## Sn<sub>2</sub>SeS<sub>3</sub> in Pmc2<sub>1</sub>
DFT-PBEsol results
DOS within ~0.4 eV of E<sub>F</sub>: 0.118 states/eV per atom

## VWS3Se in P3m1, No. 156, under 8 GPa pressure
r²SCAN+D3(BJ) results
DOS within ~0.4 eV of E<sub>F</sub>: 0.193 states/eV per atom
spin polarization near the Fermi level: -49.19 %
highest spin magnetic moment among all atomic sites: 0.845 Bohr magnetons

## Ga5AlN3As3 in P3m1, +1.2% biaxial strain in the (0001) plane
BEEF-vdW results
DOS within ~0.4 eV of E<sub>F</sub>: 0.106 states/eV per atom

## Mg<sub>2</sub>Pt<sub>9</sub>Ru in P4/mmm
DFT (LDA) results
DOS within ~0.4 eV of E<sub>F</sub>: 0.982 states/eV per atom

## Sn<sub>3</sub>Cd<sub>4</sub>S<sub>3</sub>Se<sub>4</sub> in R3m
DFT-PBEsol results
DOS within ~0.4 eV of E<sub>F</sub>: 0.107 states/eV per atom

## GeTeSe in P-3m1
TM results
DOS within ~0.4 eV of E<sub>F</sub>: 0.513 states/eV per atom

## C<sub>18</sub>H<sub>8</sub>N<sub>4</sub>Te<sub>2</sub> in C2/m
HSE06+D3(BJ) results
DOS within ~0.4 eV of E<sub>F</sub>: 0.063 states/eV per atom

## Ca<sub>3</sub>Ag<sub>2</sub>Zn<sub>2</sub>P<sub>4</sub> in P-3m1
vdW-DF-cx results
DOS within ~0.4 eV of E<sub>F</sub>: 0.097 states/eV per atom

## ZrTaSn2S8 in P2/m
optB88-vdW results
DOS within ~0.4 eV of E<sub>F</sub>: 0.217 states/eV per atom

## Fr<sub>8</sub>Pd<sub>4</sub>SbP<sub>3</sub> in Imm2
EV93 results
DOS within ~0.4 eV of E<sub>F</sub>: 0.511 states/eV per atom

## SrFeN<sub>2</sub> in Cmce
mBEEF results
DOS within ~0.4 eV of E<sub>F</sub>: 0.606 states/eV per atom

## V<sub>3</sub>RhGaTe<sub>8</sub> in R3m
DFT-r2SCAN results
DOS within ~0.4 eV of E<sub>F</sub>: 0.406 states/eV per atom
spin polarization near the Fermi level: 55.42 %
highest spin magnetic moment among all atomic sites: 1.708 Bohr magnetons